DFT results

r²SCAN predicts that a Ti_{Si}-C_{Si} pair in β-silicon nitride (net spin 1 μB at charge +1 and 0 μB at charge 0, in a metastable form at charge 0) (remark: from an extrapolated curve; such barriers missed their lab check, and real ones can be far lower) has a classical h⁺ capture barrier (CCD curve crossing, q_initial = 0) of 0.01 eV and a Marcus hole-capture barrier, q = 0 of 0.02 eV.